Simulation summary

Within AM05, cubic perovskite SnBaO₃ is found to have a lattice constant a of 4.127 Å. In the lab, SnBaO3 (Pm-3m) shows a = 4.112 Å (cubic perovskite).